Calculations on a neutral Cl-on-Cu antisite (4-fold site) in RbCuCl3 in I4/mmm (30-atom cell, from the pure elements) with optPBE-vdW (remark: doubtful: it includes the strain energy of another functional's geometry) yield a formation energy E$_{f}$ of 2.2 eV. With PET-MAD-S 1.6 (machine-learned potential), we obtain for a neutral Cd interstitial in tetragonal CdZn$_{2}$Se$_{3}$ (cadmium zinc selenide) in I-4m2, #119 (30-atom cell, from the pure elements) a formation energy E$_{f}$ of 2.8 eV. With r2SCAN+D3(BJ)-ATM, we obtain for neutral antisite Ag on the In sublattice (site 2 of 4) in trigonal Au$_{3}$Ag$_{5}$In$_{4}$ intermetallic in P3m1, #156 (48-atom cell, from the pure elements) a formation energy E$_{f}$ of -0.1 eV. Calculations on a neutral S vacancy defect (site 1 of 2) in monoclinic Cd$_{5}$S$_{2}$SeTe$_{2}$ in Cm, #8 (30-atom cell, from the pure elements) with DFT-r2SCAN yield a formation energy E$_{f}$ of 3.1 eV. Calculations on a neutral Pd vacancy (4-fold site) in AgPd2AuO4 in P2/m (24-atom cell, from the pure elements) with DFT-HSE06 (remark: doubtful: it includes the strain energy of another functional's geometry) yield a formation energy E$_{f}$ of 3.9 eV. Calculations on a neutral Au vacancy defect (site 1 of 3) in tetragonal Ba$_{2}$Au$_{4}$In$_{3}$Sb (barium gold indium antimonide) in P-4m2, #115 (30-atom cell, from the pure elements) with PET-OMAD-S (machine-learned potential) yield a formation energy E$_{f}$ of 0.8 eV. With PET-MAD-S 1.6 (machine-learned potential), we obtain for neutral interstitial B in rhombohedral Hf$_{5}$TiN$_{6}$ (hafnium titanium nitride) in R32, #155 (48-atom cell, from the pure elements) a formation energy E$_{f}$ of 4.9 eV. Calculations on neutral interstitial O in rhombohedral Ga$_{3}$PSb$_{2}$ in R3, #146 (24-atom cell, from the pure elements) with DFT-HSE06 (remark: doubtful: it includes the strain energy of another functional's geometry) yield a formation energy E$_{f}$ of -1.9 eV. Calculations on neutral antisite Sn on the Ge sublattice (site 2 of 2) in orthorhombic Sn$_{5}$Ge$_{2}$Si$_{3}$ in Imm2, #44 (30-atom cell, from the pure elements) with PET-OMat-S (machine-learned potential) yield a formation energy E$_{f}$ of 0.1 eV. With optB88-vdW, we obtain for a neutral Cu vacancy defect (next to 3 Al, 10 Cu and 1 Ru) in trigonal RuNiCu$_{9}$Al intermetallic in P3m1, #156 (36-atom cell, from the pure elements) (remark: doubtful: it includes the strain energy of another functional's geometry) a formation energy E$_{f}$ of 0.3 eV. Calculations on a neutral S vacancy defect in trigonal K$_{3}$NaS$_{2}$O$_{8}$ in P-3m1, #164 (28-atom cell, from the pure elements) with DFT-PBEsol yield a formation energy E$_{f}$ of 13.8 eV. With DFT-PBEsol, we obtain for a neutral Mo vacancy defect (next to 3 C and 3 N) in hexagonal NbMo$_{3}$C$_{2}$N$_{2}$ in P-6m2, #187 (32-atom cell, from the pure elements) a formation energy E$_{f}$ of 4.1 eV.